Calculated properties

Compound & Space group & Case & Functional & Theoretical band-gap energy [eV] \\
\hline
LaPdNiSb₂ & P4/nmm & (100) face, 6.8 Å thick film & PBEsol+DMFT & 0.00 \\
Nb4W2SiGe3 & Amm2 & - & HSE06 hybrid DFT & 0.00 \\
LaGaN₂ & P3₁21 & - & HSE06 hybrid DFT & 3.82 \\
Co3Ge4 & C2/m & - & SG4 & 0.00 \\